Computed values

According to binary-encounter-Bethe (BEB) theory on G0W0 levels//ωB97X-D3(BJ), gaseous ReO2Cl3 (name: trichlorodioxorhenium) (remark: not checked against measurements) has an ionization rate constant K_iz for Maxwellian electrons at T_e = 2 eV of 2.4e-16 m³/s, an ionization rate constant K_iz for Maxwellian electrons at T_e = 3 eV of 2.5e-15 m³/s, an ionization rate constant K_iz for Maxwellian electrons at T_e = 5 eV of 1.9e-14 m³/s and an ionization rate constant K_iz for Maxwellian electrons at T_e = 10 eV of 1.1e-13 m³/s.
At the optB88-vdW//rev-vdW-DF2 level, the reaction Sc(N(CH3)2)3* → Sc(N(CH3)2)2* + N(CH3)2* on Al/Sc-terminated Al3Sc(111) precovered with 10.3 H per nm² (A = 2.03 nm²) (remark: the same calculation in rev-vdW-DF2 missed its lab check on clean surfaces' barriers; the surface itself rearranges) shows an activation energy from the adsorbed reactant of 1.06 eV.
At the HSE06 ΔSCF on r2SCAN+rVV10 geometries level, a C atom (bonded to 3 H and O; C-O 1.44 Å; one of 2 alike) of intact adsorbed SiPh(OMe)3 on dried amorphous SiO2, with strained, exposed Si and 1.4 free OH per nm² (coverage 0.69 per nm²) (remark: its lab check passed, but had no case like this; one small patch, and a learned potential made the glass; the surface is metastable, as it has a lower form; at best metastable, as a reacted form is lower) shows a C 1s core-level binding energy (CLBE, from the surface's pre-adsorption vacuum level, aligned to one measured peak) of 292.34 eV.
According to r2SCAN+rVV10, the removal of one surface atom as H2O(g) on initially clean rutile SnO₂(110) slab after H adsorption to 6.2 H per nm² (cell area 1.29 nm²) (remark: not checked against measurements; a rebuilt layer, which a real surface needn't reach; an upper bound; electrons probably enter the slab's conduction band, so it's sensitive to the cell and method; sensitive to the slab's thickness) has a ΔE_rem (minimum over sites found, any ligands supplied by the surface) of 1.01 eV.
At the hybrid DFT (HSE06) level, zirconium-site niobium adjacent to zirconium-site strontium in monoclinic ZrO₂ (lowest-energy structure taken separately for each charge) (remark: the pair may not be bound; the supercell may bias an open shell's anisotropy; not checked against measurements) shows a change in defect formation energy at -1.5% volumetric strain under hydrostatic deformation, charge state -3, Fermi level at the VBM of 297 meV, a change in defect formation energy at +1.5% volumetric strain under hydrostatic deformation, charge state -3, Fermi level at the VBM of -264 meV, a ΔE_form (+2% biaxial strain, (001) plane, q = -3, E_F at VBM) of -687 meV, a change in defect formation energy at -1% strain under uniaxial stress along [100], charge state -3, Fermi level at the VBM of 189 meV and a change in defect formation energy at +1% strain under uniaxial stress along [100], charge state -3, Fermi level at the VBM of -191 meV.
According to transition-state theory with Eckart tunneling on ωB97M-V//ωB97X-D3(BJ), the gas-phase addition WO2Cl2 + SiCl(CH3)3 → WO(Si(CH3)3(O))Cl3 (remark: not checked against measurements; may be far slower at low pressure) has a base-10 logarithm of the high-pressure-limit probability of reaction per collision at 100 °C of -14.7, a base-10 logarithm of the high-pressure-limit probability of reaction per collision at 200 °C of -13.0, a base-10 logarithm of the high-pressure-limit probability of reaction per collision at 300 °C of -11.8 and a base-10 logarithm of the high-pressure-limit probability of reaction per collision at 400 °C of -10.9.
According to DFT-PBEsol, Hf₀.₅Zr₀.₅O₂ in the antipolar Pbca structure, dual-substituted on the cation sublattice with 9.38% Ga and 9.38% V (fully relaxed Hf₁₃Zr₁₃Ga₃V₃O₆₄ supercell, one special quasi-random structure) (remark: not checked against measurements) has a relative energy with respect to the ferroelectric Pca2_1 phase of 32.7 meV per formula unit.
At the DD-PBE0 on HSE06 geometries level, zinc-site osmium in ZnO (charge +1, spin 3/2, about Cs symmetry, nucleus: Zn with 4 O at 1.95 Å, 3.47 Å from the atom with the most spin, mean of 2 alike) (remark: the ground state is unsure; the isotropic part lacks core polarization) shows a ⁶⁷Zn Fermi contact parameter a of 5.89 MHz and a ⁶⁷Zn anisotropic hyperfine constant b (A∥ = a + 2b) of 0.50 MHz.
At the ωB97X-D3(BJ) level, the product complex of the gas-phase ligand exchange Ti(N(CH3)2)2Cl2 + Zn(C2H5)2 → Ti(N(CH3)2)2(C2H5)Cl + Zn(C2H5)Cl (singlet) shows a ΔS with respect to the free reactants at 298 K and 1 bar of -216.8 J/(mol K), an additional inter-reactant Ti–C bond distance of 2.74 angstrom, a Mayer bond order for the additional inter-reactant Ti-C bond of 0.13, a length of the shorter additional bond between the reactants (N-Zn) of 2.15 angstrom, a N–Zn Mayer bond order (shorter extra bond linking the reactants) of 0.33 and a nitrogen–zinc interatomic distance (longer additional reactant–reactant bond) of 2.26 angstrom.
At the ωB97X-D3(BJ) level, the transition state of the gas-phase reaction RuCp2 + Si(OH)(OSiH3)3 → RuCp(OH) + Si(OSiH3)3(cyclo[CHCHCHCHCH]) (singlet path, step 2 of 2; second reactant: a molecular model of a lone silanol; surface modeled: silica) (remark: another of the model's groups binds in the highest saddle, which may lie too low) shows a silicon–carbon distance for the bond that the reaction forms of 1.86 angstrom and a Mayer bond index of the Si-C bond that the reaction creates of 1.03.
At the HSE06 (relaxed in HSE06) + transition-state theory with r2SCAN prefactors level, an O vacancy holding two H in amorphous In-Ga oxide (In:Ga = 1:1) (mean over sites) (remark: a learned potential made the glass; not checked against measurements; leaves out hops that are too fast for the theory, which lowers the mean) shows a log10(k/s⁻¹) of the lowest-barrier metal-to-metal H hop at 100 °C, q = 0 of -3.1, a log10(k/s⁻¹) of the lowest-barrier metal-to-metal H hop at 250 °C, q = 0 of 1.5 and a log10(k/s⁻¹) of the lowest-barrier metal-to-metal H hop at 400 °C, q = 0 of 4.1.
At the RPBE//rev-vdW-DF2 level, the reaction N2O* → N2* + O* on Mo(110) precovered with 10.7 CO per nm² (1.12 nm² cell) (remark: the layer rearranges into a higher form than its reference, and a lower one may exist) shows an E_a,rev (from separately adsorbed products) of 2.53 eV.
At the HSE06 on r2SCAN+rVV10 geometries level, Zn and Hf co-doped wurtzite GaN (16.7% and 16.7% of cation sites, respectively) ((0001) film biaxially strained by 0%, one Ga₃₂Zn₈Hf₈N₄₈ SQS, P reversal in 48 f.u., lowest path found, path unconstrained) shows a computed band-gap energy (at the transition state) of 2.55 eV.
According to LAK on r2SCAN geometries, an O atom (neighbours Zn at 1.90 Å (which has 4 O), Zn at 1.96 Å (3 O), In at 2.05 Å (6 O), Zn at 2.29 Å (4 O); 2.52 Å from the defect) at an O vacancy with one H 2.3 Å away (charge -1; as H on metal; the missing O was bonded to 1 In and 3 Zn; the metals nearest to the vacant site are In at 1.9 Å, Zn at 2.0 Å, Zn at 2.2 Å, Zn at 2.2 Å and In at 3.0 Å) in amorphous In-Zn oxide (In:Zn = 1:1) (remark: such values missed their lab check; a learned potential made the glass; it may ionize in a larger cell; metals trap two of the electrons, and in HSE06 such forms are almost never as stable as charge +1) has a ¹⁷O quadrupolar coupling constant C_Q of 1.77 MHz and a quadrupole asymmetry parameter η of 0.54.
According to rev-vdW-DF2, penetration of atomic chlorine into the silicon-terminated (10-12) surface of NbSi₂ (1.0 Cl/nm², most stable surface site → most stable subsurface site within the top 2.15 Å) (remark: not checked against measurements; a host atom moved far off its site; a lower route may have been missed; rough, as the saddle is mainly a motion of other atoms) has a change in the energy barrier on including zero-point energy of 0 eV and a pre-exp. factor (300 °C) of 2.5e+12 s⁻¹.
According to PBEsol on r2SCAN+rVV10 geometries, a free-standing (0001) film of 7 cation layers cut from α (corundum, R-3c) Al2O3 (indexed on a 4.8 × 4.8 × 13.0 Å cell, 2×2 cell, bare, doped with 1 Ga for Al per 78 Å² cell, dopants in the outermost cation layer) (remark: not checked against measurements) has a solution energy (taking up β-Ga2O3 and giving off corundum) of -0.470 eV per Ga and a dopant-induced shift in the vacuum-level step ΔE_vac (dopant side minus far side) of -0.02 eV.
According to DFT (r2SCAN), Ga vacancy (V_Ga) near the heterojunction of pseudomorphic Al₀.₂₅Ga₀.₇₅N with GaN(0001) (in GaN, 1.6 Å from interface 2 (GaN (000-1), N face, against Al₀.₂₅Ga₀.₇₅N), 4 N neighbours) (remark: one site in one model; the defect moves or rebonds away from this site; the same calculation in HSE06 missed its lab check) has a thermodynamic charge-state transition energy (+3/0) from the valence band top of GaN of 0.13 eV.
At the optB88-vdW//rev-vdW-DF2 level, dissociation of adsorbed SiH₃N(CH₃)₂ into SiH₂N(CH₃)₂* and H* on Si-terminated CoSi₂(111) bearing 1.3 ⁱPr-amd per nm² (1.49 nm² cell, iPr-amd: N,N'-diisopropylacetamidinate) (remark: the same calculation in rev-vdW-DF2 missed its lab check on clean surfaces' barriers; any barrier to entering the layer is left out) shows an apparent activation barrier, referenced to the gas-phase reactant of 0.25 eV.
According to r2SCAN molecular dynamics, the recoil ejection of Al from the surface of F/H-terminated AlN(10-10) surface, with one F atop every topmost Al and one H atop every topmost N (Al sitting 2.45 Å below the top atom, 4-fold coordinated to substrate N, one run after a 23.61 eV kick straight out along the normal, lateral cell area 0.93 nm², 0 K) has a pull-back force on Al at 35.61 fs of 2.69 eV/Å, a pull-back force on Al at 43.07 fs of 1.76 eV/Å, a pull-back force on Al at 50.5 fs of 1.82 eV/Å, a pull-back force on Al at 59.88 fs of 1.76 eV/Å, a pull-back force on Al at 68.67 fs of 1.25 eV/Å and a pull-back force on Al at 79.17 fs of 0.58 eV/Å.
At the LAK ΔSCF on r2SCAN geometries level, an In atom (with a share of the trapped electrons; neighbours O at 2.16, 2.19, 2.24 and 2.24 Å; nearest metal In at 3.16 Å; 1.96 Å from the defect) at an O vacancy holding one H (charge -1; as H on metal; the missing O was bonded to 3 In and 1 Zn; nearest metals In at 2.0 Å, In at 2.0 Å, Zn at 2.3 Å, In at 2.7 Å and Zn at 3.2 Å) in non-crystalline In–Ga–Zn oxide with [In]:[Ga]:[Zn] = 4:2:3 (remark: not checked against measurements; a learned potential made the glass; it may ionize in a larger cell; metals trap two of the electrons, and in HSE06 such forms are almost never as stable as charge +1; without the cell's charged background, about 0.2 eV higher per unit of positive charge) shows a XPS chemical shift ΔE_b of the In 3d level relative to its mean in the defect-free film of -0.87 eV.
At the G0W0@ωB97X-D3(BJ)//ωB97X-D3(BJ) level, gaseous Si(iPr)Cl3 (name: trichloro(isopropyl)silane) shows a BE of occupied level 1 (levels counted from the highest, degeneracies grouped) of 11.1 eV, a BE of occupied level 2 (levels counted from the highest, degeneracies grouped) of 11.7 eV, a BE of occupied level 3 (levels counted from the highest, degeneracies grouped) of 12.1 eV, a BE of occupied level 4 (levels counted from the highest, degeneracies grouped) of 12.7 eV, a BE of occupied level 5 (levels counted from the highest, degeneracies grouped) of 12.7 eV and a BE of occupied level 6 (levels counted from the highest, degeneracies grouped) of 12.8 eV.
According to hybrid DFT (HSE06), gallium-site scandium adjacent to the nitrogen self-interstitial in GaN (charge +1, spin 1, about Cs symmetry, nucleus: Ga with 4 N at 1.92 to 1.96 Å, 4.51 Å from the atom with the most spin, mean of 2 alike) (remark: the isotropic part lacks core polarization) has a smallest-magnitude principal value of the ⁶⁹Ga hyperfine tensor of 4.91 MHz, a gallium-69 hyperfine parameter along the principal axis of second-strongest coupling of 5.13 MHz and a ⁶⁹Ga principal hyperfine coupling constant (largest in magnitude) of 7.76 MHz.
According to PBE0-D3(BJ)//ωB97X-D3(BJ), the abstraction reaction Zn(CH₃)₂ + O → Zn(CH₂)(CH₃) + OH in the gas phase has an enthalpy change from reactants to products at 298 K of -15.1 kJ/mol.
At the HSE06 ΔSCF on r2SCAN+rVV10 geometries level, an N atom (in C6H18N3Ti; bonded to 2 C and Ti; one of 2 alike) of the adsorbed product of the step Ti(NMe2)4 → Ti(NMe2)3* + NMe2* on clean Si(100)-p(2×2) with buckled dimers (adsorbed at a surface density of 0.85 × 10¹⁴ per cm²) (remark: its lab check passed, but had no case like this; the product may have lower forms) shows a N 1s core-level binding energy (CLBE, from the surface's pre-adsorption vacuum level, aligned to one measured peak) of 403.49 eV.
At the ωB97M-V//ωB97X-D3(BJ) level, the gas-phase ligand exchange Sc(Me-amd)3 + BH3 → ScH(Me-amd)2 + BH2N(C(CH3)(NCH3))(CH3) (Me-amd: N,N'-dimethylacetamidinate) (remark: not checked against measurements; a lower saddle may exist) shows a TS enthalpy at 298 K relative to separated reactants (singlet pathway, step 2 of 2) of -6.4 kJ/mol.
At the LAK on r2SCAN geometries level, an In atom (bonded to 5 O at 2.05 to 2.28 Å) in non-crystalline In–Ga–Zn oxide with [In]:[Ga]:[Zn] = 1:2:1 (melt-quench model no. 7, without defects) (remark: such values missed their lab check, which had only other elements; a learned potential made the glass) shows a ¹¹⁵In quadrupolar coupling constant C_Q of -83 MHz.
According to RPBE//rev-vdW-DF2, Si₂H₆* → SiH₃SiH₂* + H* on Ni/Si-terminated NiSi(111) with 0.6 iPr-dad per nm² (1.54 nm² cell, iPr-dad: 1,4-diisopropyl-1,4-diazabutadiene) has an E_a,rev (from separately adsorbed products) of 1.44 eV and an apparent activation barrier, referenced to the gas-phase reactant of 0.48 eV.
According to r2SCAN+rVV10, the etch step (*Br)(*O)2ZnBr → the surface without it + ZnBr2(g) (ZnBr2 leaving; once the site has reacted with 2 HBr) on clean a-InGaZnO₄ surface (at the Zn that starts bonded to O at 1.92, O at 2.03, Br at 2.33 and Br at 2.63 Å, whose 1.92 Å bond breaks, whose 2.03 Å bond breaks, 1.16 nm² cell) (remark: it's only for a move to another site; one patch of a glass that a learned potential made; other bonds change too; the saddle covers only part of the step; the saddle may be that of another motion) has a zero point correction to the reaction barrier of -0.01 eV.
According to r2SCAN with semicore states, an O atom (bonded to 3 In and 1 Zn at 2.02 to 2.30 Å) in non-crystalline In–Ga–Zn oxide with [In]:[Ga]:[Zn] = 10:1:1 (melt-quench model no. 6, without defects) (remark: such values missed their lab check; a learned potential made the glass) has a ¹⁷O quadrupolar coupling constant C_Q of 2.77 MHz.
According to rev-vdW-DF2, the surface step CNH₂* → NH₂* + C* over Al/Cu-terminated θ-CuAl₂(101) has a carbon-nitrogen distance in the activated complex (bond being broken) of 2.24 angstrom, a magnitude of the imaginary vibrational wavenumber at the saddle point, slab kept rigid of 309 cm^-1, a net Bader charge on the adsorbate in the activated complex of -2.59 e and a ZPE correction to the forward barrier of -0.10 eV.
At the r2SCAN+rVV10//rev-vdW-DF2 level, adsorbed cyclo[C(CH₂)CHCHCHCH] on Al-terminated ZrAl₃(110) in the D0₂₃ structure (remark: the same calculation in rev-vdW-DF2 missed its lab check on binding energies) shows an adsorption free energy in the harmonic approximation at 200 °C and 10 Pa of -0.83 eV, an adsorption free energy in the harmonic approximation at 300 °C and 10 Pa of -0.56 eV and an adsorption free energy in the harmonic approximation at 400 °C and 10 Pa of -0.31 eV.
At the DFT (r2SCAN) level, a single interstitial Ge atom in a-W₂C (seeded in the largest open-volume sites and relaxed, site-averaged) (remark: not checked against measurements; a learned potential made the glass; an estimate, as the glass settled further at some sites) shows a solution energy with respect to elemental bulk Ge of 1.08 eV.